Computed values

| crystal | symmetry | system | functional | work function [eV] |
|---|---|---|---|---|
| MgHf2Pt2 | P4/mbm | (110) surface, ending in half a plane of Mg over Hf | r2SCAN meta-GGA | 4.03 |
| TiAg3Se4 (1 1 1) | P-43m | outermost layer Ti, subsurface 3 Se | r2SCAN+rVV10 | 5.00 |
| Sn2Cu5S7 (2 0 -1) | C2 | outermost layer Cu, subsurface S | r2SCAN meta-GGA | 5.18 |
| TiFe4Sn | F-43m | (110) surface, ending in half a plane of Fe over TiFe2Sn | r2SCAN meta-GGA | 3.91 |
| IrNiMg (0 1 1) | Imma | outermost layer a half layer of Mg, subsurface Ir | r2SCAN meta-GGA | 4.10 |
| PdBaSb2 (0 1 0) | Cmcm | outermost layer Sb, subsurface Ba | r2SCAN+rVV10 | 4.62 |
| ScGe2 | Cmcm | (010) surface, ending in 2 Ge over Sc | r2SCAN meta-GGA | 5.08 |
| Zn2Ir2RuMgY3 (0 1 0) | Amm2 | outermost layer Y, subsurface Ir | r2SCAN meta-GGA | 2.96 |
| quaternary Heusler GaCoFeCr (1 0 0) | - | outermost layer a half layer of FeCo, subsurface CrGa | r2SCAN meta-GGA | 4.11 |
| Os2LaSi2 (1 0 3) | I4/mmm | outermost layer Os, subsurface Si | r2SCAN meta-GGA | 4.05 |
| Fe5Co6Al | Immm | (100) surface, ending in Fe5Co6Al over Fe5Co6Al | r2SCAN meta-GGA | 4.87 |
| YZn12 | I4/mmm | (110) surface, ending in half a plane of Zn over 2 Zn and 2 Zn | r2SCAN meta-GGA | 4.29 |
| Al8Fe4Hf (1 1 0) | I4/mmm | outermost layer 2 Al, subsurface 2 Al and HfFe2 | r2SCAN meta-GGA | 4.49 |
| Y6RuRh5 | Cmmm | (100) surface, ending in Y6RuRh5 over Y6RuRh5 | r2SCAN meta-GGA | 3.58 |
| La2Ni7 | R-3m | (10-11) surface, ending in Ni over La | r2SCAN meta-GGA | 3.52 |
| Ag3Zn5 | Cmmm | (010) surface, ending in AgZn3 over Ag | r2SCAN meta-GGA | 4.54 |